First-principles data

| compound | symmetry | case | method | remark | surface energy [J/m²] |
|---|---|---|---|---|---|
| tetragonal Ti5In2Sn (100) | I4/mmm | 8.3 Å thick layer | HSE06 hybrid DFT | doubtful: it includes the strain energy of another functional's geometry | 1.6 |
| orthorhombic ordered AlAs0.2Sb0.8 (100) | Imm2 | 6.4 Å thick layer | r2SCAN meta-GGA | - | 0.7 |
| monoclinic Ba4SiCl4 (010) | C2/m | 9.3 Å thick layer | MS1 | doubtful: it includes the strain energy of another functional's geometry | 0.4 |
| monoclinic TiV4Cr (010) | C2/m | 4.1 Å thick layer | r²SCAN+rVV10 | - | 2.7 |
| monoclinic ScPb2BiO6 (010) | P2_1/c | 8.8 Å thick layer | HSE06 hybrid DFT | - | 0.8 |
| orthorhombic Ca2CdBi2 (100) | Cmc2_1 | 9.5 Å thick layer | vdW-DF3-opt1 | doubtful: it includes the strain energy of another functional's geometry | 0.8 |
| cubic Fr2NaAlCl6 (110) | Fm-3m | 10.9 Å thick layer | r2SCAN meta-GGA | - | 0.3 |
| hexagonal PtPd3 (11-20) | P-6m2 | 8.2 Å thick layer | SevenNet-0 (machine-learned potential) | - | 1.5 |
| monoclinic CdHgZnSe3 (010) | Cm | 6.3 Å thick layer | r2SCAN meta-GGA | - | 0.3 |
| trigonal ordered Mg0.5Cd0.5S0.75Te0.25 (11-20) | P3m1 | 4.2 Å thick layer | r²SCAN+D3(BJ) | - | 0.5 |
| tetragonal Mg2Au3Bi (101) | P4/mmm | 6.3 Å thick layer | optB88-vdW | doubtful: it includes the strain energy of another functional's geometry | 1.0 |
| tetragonal MgScZr (001) | P4/nmm | 13.4 Å thick layer | HSE06 hybrid DFT | doubtful: it includes the strain energy of another functional's geometry | 1.6 |